Calculations on the reaction Ni(iPr-dad)2(g) + 1/2 Si2Cl6(g) + 7/2 H2(g) → NiSi(s) + 4 CH3CCH(g) + 2 C2H4(g) + 3 HCl(g) + 4 NH3(g) (iPr-dad: 1,4-diisopropyl-1,4-diazabutadiene) with ωB97M(2) with measured sublimation enthalpies and rev-vdW-DF2's formation energy of the solid (remark: the same calculation in ωB97M-V missed its lab check) yield a reaction enthalpy at 298 K of 8.20 eV.
With ωB97M(2) with measured sublimation enthalpies and rev-vdW-DF2's formation energy of the solid, we obtain for the reaction Mo(C6H6)2(g) + 2 SiH3N(CH3)2(g) → MoSi2(s) + C6H6(g) + 2 CH3NCH2(g) + 3 C2H2(g) + 4 H2(g) (remark: the same calculation in ωB97M-V missed its lab check) a reaction enthalpy at 298 K of 6.19 eV.
Calculations on the reaction Ni(iPr-dad)2(g) + Al(CH3)3(g) + 3/2 H2(g) → NiAl(s) + 2 iPr-dad(g) + 3 CH4(g) (iPr-dad: 1,4-diisopropyl-1,4-diazabutadiene) with ωB97M(2) with measured sublimation enthalpies and rev-vdW-DF2's formation energy of the solid (remark: the same calculation in ωB97M-V missed its lab check) yield a reaction enthalpy at 298 K of -2.49 eV.
Calculations on the reaction Ti(N(CH3)2)3Cp(g) + 2 SiH3N(CH3)2(g) → TiSi2(s) + CpH(g) + 5 CH3NCH2(g) + 5 H2(g) with ωB97M-V with measured sublimation enthalpies and rev-vdW-DF2's formation energy of the solid (remark: this method missed its lab check) yield a reaction enthalpy at 298 K of 5.67 eV.
Calculations on the reaction Ru(PhEt)(chd)(g) + 37/3 O3(g) → Ru(s) + 14 CO2(g) + 9 H2O(g) (PhEt: ethylbenzene, chd: 1,3-cyclohexadiene) with ωB97M-V with measured sublimation enthalpies (remark: this method missed its lab check) yield a reaction enthalpy at 298 K of -103.65 eV.
Calculations on the reaction Pt(acac)2(g) + 23 H2O2(g) → Pt(s) + 10 CO2(g) + 30 H2O(g) (acac: acetylacetonate) with ωB97M-V with measured sublimation enthalpies (remark: this method missed its lab check) yield a reaction enthalpy at 298 K of -76.31 eV.
Calculations on the reaction IrCp(CO)2(g) → Ir(s) + 5/2 C2H2(g) + 2 CO(g) with ωB97M(2) with measured sublimation enthalpies (remark: the same calculation in ωB97M-V missed its lab check) yield a reaction enthalpy at 298 K of 6.24 eV.
With ωB97M(2) with measured sublimation enthalpies, we obtain for the reaction W((CH3)3CN)2(N(CH3)2)2(g) + CH3OH(g) → W(s) + HN(CH3)2(g) + CH3NCH2(g) + 2 CH3CN(g) + CO(g) + 4 CH4(g) (remark: the same calculation in ωB97M-V missed its lab check) a reaction enthalpy at 298 K of 2.40 eV.
Calculations on the reaction 1/2 [RhCl(PF3)2]2(g) + 1/2 HCHO(g) → Rh(s) + 2 PF3(g) + 1/2 CO(g) + HCl(g) with ωB97M-V with measured sublimation enthalpies (remark: this method missed its lab check) yield a reaction enthalpy at 298 K of 0.65 eV.
With CCSD(T) with measured sublimation enthalpies, we obtain for the reaction Ni(CH2CHCH2)2(g) + 17 O3(g) → Ni(s) + 6 CO2(g) + 17 O2(g) + 5 H2O(g) a reaction enthalpy at 298 K of -65.17 eV.
Calculations on the reaction Co(iPr-dad)2(g) + Si2H6(g) → CoSi2(s) + 2 iPr-dad(g) + 3 H2(g) (iPr-dad: 1,4-diisopropyl-1,4-diazabutadiene) with ωB97M-V with measured sublimation enthalpies and rev-vdW-DF2's formation energy of the solid (remark: this method missed its lab check) yield a reaction enthalpy at 298 K of -1.49 eV.
Calculations on the reaction 2 Ni(dmap)2(g) + 4 SiHCl3(g) → Ni2Si(s) + 4 CH3N(CH3)CH2C(CH3)O(g) + 3 SiCl4(g) + 4 H2(g) (dmap: 1-dimethylamino-2-propoxide) with ωB97M-V with measured sublimation enthalpies and rev-vdW-DF2's formation energy of the solid (remark: this method missed its lab check) yield a reaction enthalpy at 298 K of -0.32 eV.
With CCSD(T) with measured sublimation enthalpies and rev-vdW-DF2's formation energy of the solid, we obtain for the reaction 5 Al(CH3CH(CH2)CH3)3(g) + Ni(Me-amd)2(g) → NiAl3(s) + 2 Al(CH3CH(CH2)CH3)2(Me-amd)(g) + 11 CH3C(CH2)CH3(g) + 11/2 H2(g) (Me-amd: N,N'-dimethylacetamidinate) a reaction enthalpy at 298 K of 1.51 eV.
With ωB97M(2) with measured sublimation enthalpies and rev-vdW-DF2's formation energy of the solid, we obtain for the reaction Co(iPr-amd)2(g) + SiH3N(CH3)2(g) → CoSi(s) + CH3NCH2(g) + 4 CH3CCH(g) + 2 CH3CN(g) + 8 H2(g) + N2(g) (iPr-amd: N,N'-diisopropylacetamidinate) (remark: the same calculation in ωB97M-V missed its lab check) a reaction enthalpy at 298 K of 11.04 eV.
With ωB97M(2) with measured sublimation enthalpies and rev-vdW-DF2's formation energy of the solid, we obtain for the reaction 5 ScCp3(g) + 3 SiCl4(g) + 27/2 H2(g) → Sc5Si3(s) + 15 CpH(g) + 12 HCl(g) (remark: the same calculation in ωB97M-V missed its lab check) a reaction enthalpy at 298 K of 20.09 eV.
Calculations on the reaction 1/4 [CuCl]4(g) + 1/2 H2(g) → Cu(s) + HCl(g) with CCSD(T) with measured sublimation enthalpies yield a reaction enthalpy at 298 K of 0.22 eV.